Simulation summary

compound; space group; case; theory; remark; result
Ca₂LaZn₂Ga₂ intermetallic; #166; (11-20) face, 6.6 Å thick; DFT-PBEsol; -; density of states within about 0.2 eV of the Fermi level 0.884 states/eV per atom
NbPd₂ intermetallic; #139; -; mBEEF; -; "density of states within about 0.2 eV of the Fermi level 0.532 states/eV per atom; mean Fermi velocity 4.049 10⁵ m/s"
Sr2BiF2; I4/mmm; (101) surface, 7.8 Å film; DFT-r2SCAN; -; density of states within about 0.2 eV of the Fermi level 0.257 states/eV per atom
Hf₂S (hafnium sulfide); #194; (11-20) face, 10.0 Å thick; r²SCAN+SOC; -; density of states within about 0.2 eV of the Fermi level 0.476 states/eV per atom
V₃W₅ intermetallic; #123; (110) face, 6.5 Å thick; DFT-HSE06; -; density of states within about 0.2 eV of the Fermi level 0.768 states/eV per atom
Zr₃S₃Se₂Te; #8; ultrathin sheet, 2 layers thick; DFT (LDA); -; density of states within about 0.2 eV of the Fermi level 0.134 states/eV per atom
AuCu₅ intermetallic; #65; (100) face, 3.7 Å thick; r²SCAN+SOC; -; density of states within about 0.2 eV of the Fermi level 0.299 states/eV per atom
Sc₂Fe₃Si (scandium iron silicide); #194; (10-10) face, 8.5 Å thick; DFT-HSE06; -; "density of states within about 0.2 eV of the Fermi level 0.346 states/eV per atom; spin polarisation near the Fermi level 2.91 %; largest spin moment on one atom 2.929 μB"
Ca3RhCu; Pmmn; (001) surface, 12.9 Å film; GAM; -; density of states within about 0.2 eV of the Fermi level 0.683 states/eV per atom
AgSn₂Se₃ (silver tin selenide); #71; (010) face, 5.7 Å thick; DFT (LDA); doubtful; density of states within about 0.2 eV of the Fermi level 0.457 states/eV per atom
Zr₃Fe₂Ir intermetallic; #123; (110) face, 6.8 Å thick; DFT (LDA); -; "density of states within about 0.2 eV of the Fermi level 1.331 states/eV per atom; spin polarisation near the Fermi level -45.02 %; largest spin moment on one atom 1.550 μB"
ordered Ta₂W₀.₅Mo₀.₅ (110); #123; 6.8 Å thick; DFT-HSE06; -; density of states within about 0.2 eV of the Fermi level 0.843 states/eV per atom
UVC2; Pnma; (100) surface, 13.8 Å film; DFT-PBEsol; -; "density of states within about 0.2 eV of the Fermi level 1.003 states/eV per atom; spin polarisation near the Fermi level 12.90 %"
Au3Sn2; Fdd2; -; TM; -; density of states within about 0.2 eV of the Fermi level 0.301 states/eV per atom
LaCo2Zn5; Immm; (010) surface, 3.6 Å film; DFT-HSE06; doubtful; density of states within about 0.2 eV of the Fermi level 0.515 states/eV per atom
Mg₄AgGa₅ intermetallic; #123; (110) face, 4.2 Å thick; DFT-PBEsol; doubtful; density of states within about 0.2 eV of the Fermi level 0.387 states/eV per atom
NiPt intermetallic; #156; (11-20) face, 6.7 Å thick; DFT (LDA); -; "density of states within about 0.2 eV of the Fermi level 1.815 states/eV per atom; spin polarisation near the Fermi level -51.39 %; largest spin moment on one atom 0.864 μB"
Ti₂CSb; #194; -; TM; -; density of states within about 0.2 eV of the Fermi level 0.680 states/eV per atom
Ti3Mo3Ge2Si; P-62m; (10-10) surface, 12.0 Å film; DFT-HSE06; -; density of states within about 0.2 eV of the Fermi level 0.491 states/eV per atom
LaRh2P2; P4/nmm; (100) surface, 12.5 Å film; DFT-r2SCAN; -; density of states within about 0.2 eV of the Fermi level 0.348 states/eV per atom
Ti6N2O; P-31m; (10-10) surface, 8.9 Å film; HISS; -; density of states within about 0.2 eV of the Fermi level 0.370 states/eV per atom
Mg₂Pd₄Sn₃ intermetallic; #12; (001) face, 9.1 Å thick; HSE12; -; density of states within about 0.2 eV of the Fermi level 0.546 states/eV per atom
Zr₂CS MAX phase (11-20); -; 6.8 Å thick; DFT-PBEsol; -; density of states within about 0.2 eV of the Fermi level 0.557 states/eV per atom
Sc₆IrAs₂ (scandium iridium arsenide); #189; -; BEEF-vdW; -; density of states within about 0.2 eV of the Fermi level 1.284 states/eV per atom
Ti₃Ru₂ intermetallic; #123; (110) face, 6.5 Å thick; r²SCAN+D3(BJ)-ATM; -; density of states within about 0.2 eV of the Fermi level 0.841 states/eV per atom
RhAu₄ intermetallic; #87; (101) face, 10.2 Å thick; DFT-PBEsol; doubtful; density of states within about 0.2 eV of the Fermi level 0.848 states/eV per atom
Sc6BiSe3; P21/m; (100) surface, 10.0 Å film; optB88-vdW; -; density of states within about 0.2 eV of the Fermi level 0.820 states/eV per atom
Mg₃La₂Pd₂ intermetallic; -; film, in (100) orientation,, ~14 Å thick, indexed on the ordered crystal's axes, outermost La replaced by Ce; DFT-PBEsol; -; "density of states within about 0.2 eV of the Fermi level 1.463 states/eV per atom; spin polarisation near the Fermi level 54.12 %; largest spin moment on one atom 1.075 μB"
HfWN (hafnium tungsten nitride); #156; (11-20) face, 7.8 Å thick; DFT-r2SCAN; -; density of states within about 0.2 eV of the Fermi level 0.544 states/eV per atom
ScPdP (scandium palladium phosphide); #189; -; DFT-r2SCAN; -; density of states within about 0.2 eV of the Fermi level 0.145 states/eV per atom
TiTaMnIr intermetallic; -; film, in (110) orientation,, thickness: approx. 9 Å; DFT-PBEsol; -; "density of states within about 0.2 eV of the Fermi level 0.674 states/eV per atom; spin polarisation near the Fermi level -9.28 %"
WPt3Ni; -; (010) film, about 14 Å thick (on the ordered crystal's own axes), with Ir for the outermost Pt; DFT (LDA); -; density of states within about 0.2 eV of the Fermi level 0.981 states/eV per atom